When NiHfON (P21/m) is calculated with DFT (r2SCAN), the Ni 3d PDOS per atom integrated over occupied states is 8.7, the DOS-weighted average of E − EF over occupied Ni 3d states is -2.02 eV, the Hf 5d PDOS per atom integrated over occupied states is 1.9, the DOS-weighted average of E − EF over occupied Hf 5d states is -4.92 eV, the O 2p PDOS per atom integrated over occupied states is 4.8 and the DOS-weighted average of E − EF over occupied O 2p states is -5.30 eV. When Al₂CrGaS₆ (C2/c) is calculated with DFT (r2SCAN), the S 3p PDOS per atom integrated over occupied states is 4.7 and the band center ε_3p − E_VBM of occupied S states is -2.86 eV. We ran DFT (r2SCAN) on La₄NZn₂ (C2/m) and found that its incompressibility is 47 GPa. We ran DFT (r2SCAN) on Ga₇Ta₃ (C2/m) and found that its reflectivity for light of wavelength 450 nm is 52 %, its reflectivity for light of wavelength 550 nm is 53 %, its reflectivity for light of wavelength 633 nm is 53 % and its reflectivity for light of wavelength 650 nm is 53 %. We ran DFT (r2SCAN) on Ir₇Y₂ (R-3m) and found that its free-carrier plasma frequency is 3.02 eV, its rms band velocity at the Fermi level is 2.74 ×10⁵ m/s, its resistivity–mean free path product (ρλ) is 16.5 ×10⁻¹⁶ Ω m², its ħω_p,min is 2.45 eV, its Drude plasma energy (maximum over directions) is 3.26 eV and its ρλ product along the best axis is 14.9 ×10⁻¹⁶ Ω m². We ran DFT (r2SCAN) on N₆Ti₄Zr (Cmcm) and found that its bare Drude plasma energy is 3.15 eV, its smallest eigenvalue of the unscreened plasma frequency tensor is 1.74 eV, its energy of the lowest plasmon mode is 13.02 eV, its solar-weighted absorptance of an optically thick sample is 60 %, its light transmittance τv of a 10 nm layer is 62 % and its width of the hyperbolic frequency range is 0.00 eV. We ran r2SCAN+rVV10 shifted to the HSE06 gap on Br₂CdCl₂Tl₂ (Ama2) and found that its direct optical absorption onset E_onset at 1 μm⁻¹ is 3.99 eV, its calculated E_onset − Eg is 0.24 eV, its direct optical absorption onset E_onset at 10 μm⁻¹ is 4.53 eV, its α_direct at λ = 589 nm is 0.00 per μm and its η_max of an ideal 0.5 μm thick solar cell (direct transitions only) is 0.1 %. We ran DFT (r2SCAN) on FeMgY₃ (C2/m) and found that its shear elastic modulus is 19.2 GPa, its modulus of elasticity in tension is 49.9 GPa, its transverse contraction ratio is 0.30, its ρ is 4.22 g/cm3, its bulk modulus −V(∂P/∂V) is 41.2 GPa and its universal anisotropy index (5G_V/GR + KV/KR − 6) is 0.57. We ran r2SCAN+rVV10 on Bi₃In₃La₂ (Pmmm) and found that its In 5p PDOS per atom integrated over occupied states is 1.7, its Bi 6s PDOS per atom integrated over occupied states is 1.7, its DOS-weighted average of E − EF over occupied Bi 6s states is -11.03 eV, its Bi 6p PDOS per atom integrated over occupied states is 3.1 and its DOS-weighted average of E − EF over occupied Bi 6p states is -2.78 eV. When Ag5SeO6 (C2/m) is calculated with DFT (r2SCAN), the volume per atom is 13 Å3/atom. We ran DFT (r2SCAN) on KCm(NH2)4 (C2/c) and found that its avg. Bader vol. (K) is 21.2 Å3, its ⟨V_Bader⟩(Cm) is 19.0 Å3, its avg. Bader vol. (N) is 19.4 Å3 and its avg. Bader vol. (H) is 5.3 Å3. When AgGa₄Rh₅ (P4/mmm) is calculated with DFT (r2SCAN), the shear elastic modulus is 80.4 GPa, the modulus of elasticity in tension is 212 GPa, the transverse contraction ratio is 0.32, the ρ is 10.7 g/cm3, the bulk modulus −V(∂P/∂V) is 192 GPa and the universal anisotropy index (5G_V/GR + KV/KR − 6) is 0.05. When RbAgNpSe3 (Cmcm) is calculated with r2SCAN+rVV10, the average Bader charge of Rb is 0.81 e, the average Bader charge of Ag is 0.16 e, the average Bader charge of Np is 1.89 e and the average Bader charge of Se is -0.96 e. When LaMgNi₂ (Pnma) is calculated with DFT (r2SCAN), the imaginary part of the dielectric constant due to interband transitions at 0.5 eV is 62, the imaginary part of the dielectric constant due to interband transitions at 0.75 eV is 50, the imaginary part of the dielectric constant due to interband transitions at 1 eV is 41, the imaginary part of the dielectric constant due to interband transitions at 1.25 eV is 35, the imaginary part of the dielectric constant due to interband transitions at 1.5 eV is 27 and the imaginary part of the dielectric constant due to interband transitions at 2 eV is 22. We ran DFT (r2SCAN) on B₂C₄Ca₉Cl₈ (Cmcm) and found that its E_f is -1.6 eV atom⁻¹. When C₃S₂TeY₆ (C2/m) is calculated with DFT (r2SCAN), the Y 4d PDOS per atom integrated over occupied states is 1.9, the C 2p PDOS per atom integrated over occupied states is 3.4, the DOS-weighted average of E − EF over occupied C 2p states is -1.24 eV, the Te 5s PDOS per atom integrated over occupied states is 1.6, the DOS-weighted average of E − EF over occupied Te 5s states is -11.60 eV and the Te 5p PDOS per atom integrated over occupied states is 4.5.